DFT results

compound, system, functional, remark, initial-state O 1s binding-energy shift (relative to its element's mean in the defect-free film) [eV], initial-state O 1s binding-energy shift (relative to the same atom without the defect) [eV]
a-InGaZnO₄, "O atom (bonded to 2 In and 1 Ga; 2.93 Å from the defect) at an O vacancy holding one H (charge -1; as H on metal; the missing O was bonded to 3 In and 1 Zn; nearest metals Zn at 1.6 Å, In at 2.0 Å, In at 2.3 Å, In at 2.5 Å and Ga at 3.6 Å)", r2SCAN, "not checked against measurements; a learned potential made the glass; metals trap two of the electrons, and in HSE06 such forms are almost never as stable as charge +1; without the cell's charged background, about 0.2 eV higher per unit of positive charge; with the core hole its sign may differ", -0.32, -0.16